cesium telluride (Cs2Te3) [Cmc2_1], (110) surface plane, t_film = 13.7 Å
functional: PET-OMat-S (machine-learned potential)
surface energy: 0.10 J/m2

Co3Ni [I4/mmm], (100) surface, 7.0 Å film
functional: hybrid DFT (HSE06)
remark: doubtful: it includes the strain energy of another functional's geometry
surface energy: 1.88 J/m2

HfPt2 [I4/mmm], (110) surface, 12.1 Å film
functional: DFT (r2SCAN)
surface energy: 1.52 J/m2

cesium vanadium chloride (CsVCl6) [C2/m], (010) surface plane, t_film = 17.2 Å
functional: PET-OMAD-S (machine-learned potential)
surface energy: 0.04 J/m2

Nb4V2Mo3 [P-3m1], (11-20) surface, 6.7 Å film
functional: vdW-DF-cx
remark: doubtful: it includes the strain energy of another functional's geometry
surface energy: 3.01 J/m2

Ta3W5 [P4/mmm], (110) surface, 11.3 Å film
functional: hybrid DFT (HSE06)
remark: doubtful: it includes the strain energy of another functional's geometry
surface energy: 3.40 J/m2

USbTe(100) surface [P4/nmm], t_film = 4.2 Å
functional: MACE-MPA-0 (machine-learned potential)
surface energy: 0.53 J/m2

rubidium rhenium iodide (Rb2ReI6) [Fm-3m], (111) surface plane, t_film = 19.4 Å
functional: DFT (PBEsol)
remark: not the ground state
surface energy: 0.06 J/m2

In3AsSSe2(100) surface [Pmn2_1], t_film = 8.2 Å
functional: DFT (r2SCAN)
surface energy: 0.37 J/m2

barium dysprosium nickel oxide (BaDy2NiO5) [Immm], (100) surface plane, t_film = 5.6 Å
functional: DFT (PBEsol)
surface energy: 1.34 J/m2

intermetallic PtAg2Cu3(110) surface [Pmmm], t_film = 8.8 Å
functional: hybrid DFT (HSE06)
remark: doubtful: it includes the strain energy of another functional's geometry
surface energy: 1.02 J/m2

SrBe2PAs(100) surface [I4mm], t_film = 7.4 Å
functional: DFT (PBEsol)
remark: doubtful: the cells may differ in a second way, such as a distortion that only some of them made, so their differences needn't come from the stated change
surface energy: 0.77 J/m2